Task: estimate the DFT (r2SCAN) result for orthorhombic ThCu2As2 [Pnma].
Answer: bulk modulus B 111 GPa

Task: estimate the MPB, on r2SCAN with the gap of HSE06 result for paraelectric SrBi2Nb2O9.
Answer: min. wavelength for anomalous dispersion (negative β2) in a waveguide 617 nm

Task: estimate the DFT (r2SCAN) result for tetragonal SrBe2N2 [I4/mcm].
Answer: ΔHf -1.2 eV/atom

Task: estimate the DFT (r2SCAN) result for spinel Ag2WO4.
Answer: ΔHf -1.4 eV/atom
Experimentally, Ag2WO4 (phase not stated) has a formation enthalpy of -965.71 kJ/mol.

Q: What does DFT (r2SCAN) give for chalcopyrite CdSiAs2 [I-42d]?
A: The magnetic moment per atom is 0.0 μ_B/atom.

Q: What does r2SCAN with the gap of HSE06, with independent particles give for orthorhombic Sc2Mo3O12?
A: The imaginary part of the film's refractive index at 193 nm is 1.29 and the n_film(193 nm) is 2.30.

Q: What does hybrid DFT (HSE06) give for tetragonal AgMg2GaTe4 [I-42m]?
A: The magnetic moment per atom is 0.0 μ_B/atom.

Q: What does DFT (r2SCAN) give for Cu2SnSe2S [Cc]?
A: The ΔHf is -0.4 eV/atom.